Calculated properties

Crystal	Space group	Theory	Result
Cu9O14Se4Cl6	C2/m	HSE	theoretical minimum direct band gap 2.87 eV
BiPtTeO6	P-31c	r²SCAN	C11 246 GPa; C12 137 GPa; C13 105 GPa; C33 140 GPa; C44 59.1 GPa; C15 14.4 GPa
FeSc6S2	P-62m	r²SCAN	Sc 3d partial density of states at the Fermi level per eV per Sc atom 1.03; Fe 3d partial density of states at the Fermi level per eV per Fe atom 0.55; S 3p partial density of states at the Fermi level per eV per S atom 0.039
Pb3RbBr7	C2/m	r2SCAN+rVV10 shifted to the HSE06 gap	refractive index nc at 589 nm 2.25; n(589 nm) for E ⊥ bc 2.28; index of refraction along b at a wavelength of 589 nm 2.42
TaBaS3	Pm-3m	r²SCAN	interband part of Im ε(ω) at a photon energy of 0.5 eV 2.4; interband part of Im ε(ω) at a photon energy of 0.75 eV 0.63; interband part of Im ε(ω) at a photon energy of 1 eV 0.26; interband part of Im ε(ω) at a photon energy of 1.25 eV 0.15; interband part of Im ε(ω) at a photon energy of 1.5 eV 0.17; interband part of Im ε(ω) at a photon energy of 2 eV 1.3
AlRh6Fe	C2/m	r²SCAN	C44 145 GPa; C55 103 GPa; C66 151 GPa; C15 -29.2 GPa; C25 -8.4 GPa; C35 39.1 GPa
ScPm2Rb3Te6	C2/m	r2SCAN+rVV10	formation energy from the elements -1.59 eV/atom
SnRhY2	P4/mmm	r²SCAN	electronic density of states N(EF) with SO coupling 0.54 per eV per atom
Rb2MnBrCl5	I4mm	r2SCAN+U+rVV10 shifted to the HSE06 gap	theoretical onset energy in excess of the band gap Eg 0.22 eV; direct-transition absorption onset at α = 10 × 10⁴ cm⁻¹ 2.45 eV; direct-transition absorption coefficient α(589 nm) 2.0 per μm; ideal solar conversion efficiency of a 0.5 micron thick PV cell without phonon-assisted absorption 20.7 %
Sn2V3NbC2	P3m1	r²SCAN	average Bader charge of Nb 1.23 e; average Bader charge of V 1.23 e; average Bader charge of Sn -0.62 e; average Bader charge of C -1.85 e
AlInSc4N2	P-6m2	r²SCAN	size of the Al NMR quadrupolar coupling CQ 19.3 MHz; maximum aluminum nuclear quadrupole resonance (NQR) frequency 5.78 MHz; principal EFG component Vzz at the N site 0.35 ×10²¹ V/m²; ηQ(N) 0.00; size of the N NMR quadrupolar coupling CQ 0.173 MHz; maximum nitrogen nuclear quadrupole resonance (NQR) frequency 0.130 MHz
Ba6Ag5Ge	Immm	r²SCAN	C11 43.4 GPa; C12 18.1 GPa; C13 17.9 GPa; C22 43.8 GPa; C23 17.0 GPa; C33 45.2 GPa